DFT results

## a single W adatom on two layers of pseudomorphic Pd on Cu(100)
RPBE results
remark: not checked against measurements; the adatom is metastable, as it's lower once it enters or rearranges the surface; it may sink or react before it hops; the adatom is partly embedded, or the surface buckles under it; probably depends on the cell's size; the added element's arrangement is assumed
barrier for exchange with a surface atom: 0.183 eV

## isolated Mo adatom on Ta(110) with 25% Bi in the top layer
RPBE results
remark: not checked against measurements; a lower route may have been missed; the adatom is metastable, as it's lower once it enters or rearranges the surface; it may sink or react before it hops; the adatom is partly embedded, or the surface buckles under it; the added element's arrangement is assumed
barrier for exchange with a surface atom: 0.212 eV